Crystal & Space group & Case & Method & Remark & Minimum N-O bond distance at the defect site [Å] \\
\hline
hafnium zirconate & Pc & Ga$_{Hf}$–N$_{O}$, polar orthorhombic phase, alternating Hf and Zr (001) planes, +3 charge state, 3-fold coordinated O site, C1 symmetry & PBEsol at r2SCAN's lattice & further local modes may be missing & 1.311 \\